| formula | space group | case | theory | remark | result |
|---|---|---|---|---|---|
| zinc-blende SiC | - | P at an interstitial site (Pᵢ) | DFT (r2SCAN) | this charge state isn't settled | QTAIM charge of the P atom with the defect in the +1 charge state -0.95 e |
| tetragonal PbTiO₃ | - | P at the O position (P_O), lattice site of multiplicity 1 and Wyckoff letter b, bonded to 1 Ti, bond lengths averaging 1.76 Å | DFT (r2SCAN) | - | QTAIM charge of the P atom with the defect in the +7 charge state 3.85 e; QTAIM charge of the P atom with the defect in the -1 charge state -1.16 e |
| GeSi3 | P-4m2 | P on Ge's site, an ordered alloy | DFT (r2SCAN) | may be far off, from a poor partition | QTAIM charge of the P atom with the defect in the +1 charge state -1.59 e |
| zinc-blende InAs | F4̄3m, No. 216 | P at the In position (P_In) | r2SCAN+rVV10 | - | QTAIM charge of the P atom with the defect in the +2 charge state -0.07 e |
| rhombohedral YOF | R3̄m, No. 166 | P at the Y position (P_Y) | DFT (r2SCAN) | - | QTAIM charge of the P atom with the defect in the +2 charge state 3.87 e; QTAIM charge of the P atom with the defect in the 0 charge state 2.31 e |
| zinc-blende GaAs | F-43m | P on As's site | DFT (r2SCAN) | - | QTAIM charge of the P atom with the defect in the 0 charge state -0.90 e |
| cubic SrTiO₃ | - | P at an interstitial site (Pᵢ) | DFT (r2SCAN) | - | QTAIM charge of the P atom with the defect in the +5 charge state 3.85 e; QTAIM charge of the P atom with the defect in the +3 charge state 2.34 e; QTAIM charge of the P atom with the defect in the -1 charge state 0.05 e |
| rhombohedral Sb2Te3 | R-3m | P on Te's site, on the 6c site with 3 Sb neighbours at a mean 3.00 Å | r2SCAN+rVV10 | - | QTAIM charge of the P atom with the defect in the -1 charge state -0.64 e |